{"compound": "orthorhombic CsPbBr3", "space_group": "Pnma", "method": "r2SCAN meta-GGA", "volumetric mass density [g/cc]": 5.00, "formation energy ΔEcp relative to the most competing phases [meV per atom]": -9, "atomisation energy per atom [eV/atom]": 3.00, "experiment": "density 4.87 g/cm³ (orthorhombic, 300 K)"}
{"compound": "monoclinic YSiTe3", "space_group": "P21/c", "method": "r2SCAN meta-GGA", "volumetric mass density [g/cc]": 5.37, "atomisation energy per atom [eV/atom]": 3.99}
{"compound": "trigonal Cr2MnO8", "space_group": "P-3", "method": "r²SCAN+rVV10", "volumetric mass density [g/cc]": 3.37, "atomisation energy per atom [eV/atom]": 4.83}
{"compound": "half-Heusler PbPtZr", "method": "r2SCAN meta-GGA", "volumetric mass density [g/cc]": 12.13, "formation energy ΔEcp relative to the most competing phases [meV per atom]": -75, "atomisation energy per atom [eV/atom]": 5.60}
{"compound": "tetragonal NbCrF6", "space_group": "P4/mmm", "method": "r²SCAN+U", "volumetric mass density [g/cc]": 3.37, "formation energy ΔEcp relative to the most competing phases [meV per atom]": 115, "density of states at the Fermi level [per eV per atom]": 0.34}
{"compound": "orthorhombic GeNCl", "space_group": "Pmn21", "method": "r²SCAN+D4", "volumetric mass density [g/cc]": 3.54}
{"compound": "tetragonal FeMn2AgSe4", "space_group": "I-42m", "method": "r2SCAN meta-GGA", "volumetric mass density [g/cc]": 5.05, "formation energy ΔEcp relative to the most competing phases [meV per atom]": 10, "atomisation energy per atom [eV/atom]": 3.63}
{"compound": "orthorhombic BeRu2V2La", "space_group": "Cmcm", "method": "r²SCAN+rVV10", "volumetric mass density [g/cc]": 7.92, "formation energy ΔEcp relative to the most competing phases [meV per atom]": 41, "atomisation energy per atom [eV/atom]": 5.57, "density of states at the Fermi level [per eV per atom]": 0.35}
{"compound": "tetragonal CrMnCsTe2", "space_group": "I-4m2", "method": "r²SCAN+rVV10", "volumetric mass density [g/cc]": 5.34, "formation energy ΔEcp relative to the most competing phases [meV per atom]": 11, "atomisation energy per atom [eV/atom]": 3.38}
{"compound": "hexagonal Fe2NiBa3O9", "space_group": "P63/mmc", "method": "r2SCAN meta-GGA", "volumetric mass density [g/cc]": 6.42, "formation energy ΔEcp relative to the most competing phases [meV per atom]": 14, "atomisation energy per atom [eV/atom]": 5.19}
{"compound": "hexagonal GaCuTi", "space_group": "P63/mmc", "method": "r2SCAN meta-GGA", "volumetric mass density [g/cc]": 6.99, "formation energy ΔEcp relative to the most competing phases [meV per atom]": -27, "atomisation energy per atom [eV/atom]": 4.19, "density of states at the Fermi level [per eV per atom]": 0.61}
{"compound": "Sr2OI2", "space_group": "Ibam", "method": "r2SCAN meta-GGA", "volumetric mass density [g/cc]": 4.60, "formation energy ΔEcp relative to the most competing phases [meV per atom]": -18, "atomisation energy per atom [eV/atom]": 4.19}